First-principles data

## BaPtAs2O8 (C2/m)
r2SCAN results
remark: doubtful
electron effective mass: 1.45 mₑ

## Ba4Si3GeO12 (#1)
r2SCAN results
electron effective mass: 0.48 mₑ

## Ge3S5Se (#8)
HSE06+D3(BJ) results
remark: doubtful
electron effective mass: 0.32 mₑ

## KCdP (#187)
r2SCAN results
electron effective mass: 0.08 mₑ

## MgZnGeSe4 (#82)
r2SCAN results
remark: doubtful
electron effective mass: 0.79 mₑ

## KBaYWO6 (#216)
r2SCAN results
remark: doubtful
electron effective mass: 0.68 mₑ

## Sc2In2AlN5 (#12)
GAM results
electron effective mass: 0.53 mₑ

## Ca2P2O7 (C2/m)
PBEsol results
electron effective mass: 0.51 mₑ